crystal & theory & remark & result & experiment \\
\hline
cubic CdTe(110)/cubic Si(110) & r2SCAN+rVV10 with HSE06 band edges & - & VBO (CdTe relative to Si) -0.662 eV; CBO (CdTe relative to Si) -0.487 eV & the interface of Si with CdTe: valence band offset = 0.75 eV (Si's edge is the higher, Si overlayer on f substrate, photoemission), conduction band offset = 0.42 eV (in size, amorphous Si on cleaved CdTe, photoemission) \\
tetragonal SrO2(001)/monoclinic TaON(100) & r2SCAN+rVV10 with HSE06 band edges & - & VBO (SrO2 relative to TaON) -1.60 eV; CBO (SrO2 relative to TaON) 0.0283 eV & - \\
h-YInO3(11-20)/orthorhombic Sr3P4(110) & r2SCAN+rVV10 with HSE06 band edges & - & VBO (YInO3 relative to Sr3P4) -1.96 eV; CBO (YInO3 relative to Sr3P4) 0.109 eV & - \\
R-3m LiCoO2(10-14) on F-43m InP(100), fit 2 & r2SCAN+rVV10 with HSE06 band edges & - & VBO (LiCoO2 relative to InP) -1.71 eV; CBO (LiCoO2 relative to InP) 1.16 eV & - \\
orthorhombic PdF4(110)/tetragonal CuInSe2(101) & r2SCAN+rVV10 with HSE06 band edges & - & VBO (PdF4 relative to CuInSe2) -1.06 eV; CBO (PdF4 relative to CuInSe2) 1.15 eV & - \\
cubic Lu2O3(110)/tetragonal AlInP2(112) [zincblende (110)] & r2SCAN+rVV10 with HSE06 band edges & - & VBO (Lu2O3 relative to AlInP2) -1.82 eV; CBO (Lu2O3 relative to AlInP2) 1.71 eV & - \\
cubic AlP(100)/rhombohedral CdCN2(01-12) & r2SCAN+rVV10 with HSE06 band edges & - & VBO (AlP relative to CdCN2) 0.807 eV; CBO (AlP relative to CdCN2) -0.525 eV & - \\
orthorhombic SrN6(011)/trigonal CaZn2As2(10-11) & r2SCAN+rVV10 with HSE06 band edges & - & VBO (SrN6 relative to CaZn2As2) -3.55 eV; CBO (SrN6 relative to CaZn2As2) 0.147 eV & - \\
Pna21 MgSiN2(010) on F-43m BeS(110) & r2SCAN+rVV10 with HSE06 band edges & - & VBO (MgSiN2 relative to BeS) 0.206 eV; CBO (MgSiN2 relative to BeS) 1.72 eV & - \\
orthorhombic La4O4Se3(100)/monoclinic Gd3BiO3(001) & r2SCAN+rVV10 with HSE06 band edges & 4f levels left out & VBO (La4O4Se3 relative to Gd3BiO3) -1.85 eV; CBO (La4O4Se3 relative to Gd3BiO3) -0.240 eV & - \\
cubic PbSe(100)/tetragonal CaHI(001) & r2SCAN+rVV10 with HSE06 band edges & - & VBO (PbSe relative to CaHI) 2.02 eV; CBO (PbSe relative to CaHI) -1.58 eV & - \\
Pnnm InS(010) on F-43m ZnSe(110) & r2SCAN+rVV10 with HSE06 band edges & - & VBO (InS relative to ZnSe) 0.210 eV; CBO (InS relative to ZnSe) -0.244 eV & - \\
α-B6O(10-11)/orthorhombic RuGa2(111) & r2SCAN+rVV10 with HSE06 band edges & - & VBO (B6O relative to RuGa2) -1.60 eV; CBO (B6O relative to RuGa2) 0.615 eV & - \\
I41/a BaWO4(101) on P63/mmc MoSe2(0001), fit 2 & r2SCAN+rVV10 with HSE06 band edges & - & VBO (BaWO4 relative to MoSe2) -1.50 eV; CBO (BaWO4 relative to MoSe2) 3.32 eV & - \\
cubic BaTe(100)/cubic Si(110), lattice match 2 & r2SCAN+rVV10 with HSE06 band edges & - & VBO (BaTe relative to Si) -1.21 eV; CBO (BaTe relative to Si) -0.280 eV & - \\
tetragonal Bi2OS2(001)/tetragonal BaTe2(101) & r2SCAN+rVV10 with HSE06 band edges & - & VBO (Bi2OS2 relative to BaTe2) -0.701 eV; CBO (Bi2OS2 relative to BaTe2) -0.841 eV & - \\
zircon-type HfSiO4(110)/tetragonal AgLaOS(001) & r2SCAN+rVV10 with HSE06 band edges & - & VBO (HfSiO4 relative to AgLaOS) -4.87 eV; CBO (HfSiO4 relative to AgLaOS) 0.0220 eV & - \\
orthorhombic CsO(011)/orthorhombic GeSe(100) & r2SCAN+rVV10 with HSE06 band edges & - & VBO (CsO relative to GeSe) 0.412 eV; CBO (CsO relative to GeSe) 2.31 eV & - \\
cubic SrTiO3(110)/cubic MgAl2O4(110) & r2SCAN+rVV10 with HSE06 band edges & - & VBO (SrTiO3 relative to MgAl2O4) 0.718 eV; CBO (SrTiO3 relative to MgAl2O4) -3.22 eV & - \\
rhombohedral LiRhO2(10-14)/cubic Ge(110) & r2SCAN+rVV10 with HSE06 band edges & - & VBO (LiRhO2 relative to Ge) -1.26 eV; CBO (LiRhO2 relative to Ge) 1.45 eV & - \\
orthorhombic FeP2(101)/cubic Si(100) & r2SCAN+rVV10 with HSE06 band edges & - & VBO (FeP2 relative to Si) -0.522 eV; CBO (FeP2 relative to Si) -0.0236 eV & - \\
wurtz-stannite Cu2ZnSiS4(110)/orthorhombic Ca2Sn(101) & r2SCAN+rVV10 with HSE06 band edges & - & VBO (Cu2ZnSiS4 relative to Ca2Sn) -1.93 eV; CBO (Cu2ZnSiS4 relative to Ca2Sn) 0.395 eV & - \\
cation-ordered rock-salt Li3NbO4(110)/cubic BeS(110) & r2SCAN+rVV10 with HSE06 band edges & - & VBO (Li3NbO4 relative to BeS) -1.53 eV; CBO (Li3NbO4 relative to BeS) -0.128 eV & - \\
rhombohedral InSe(0001)/orthorhombic Ca3SiO(110) & r2SCAN+rVV10 with HSE06 band edges & - & VBO (InSe relative to Ca3SiO) -1.12 eV; CBO (InSe relative to Ca3SiO) -0.549 eV & - \\